According to ωB97M-V//r2SCAN+rVV10, pyrrole adsorbed on methyl-functionalized amorphous SiO2 (model of SiOCH) with 2.8 Si-CH3/nm² and 1.4 OH/nm² (1.45 nm² surface unit cell) (remark: not checked against measurements; one patch of a glass that a learned potential made; the slab may have a lower form) has a molecular adsorption energy (negative if bound) of -0.71 eV.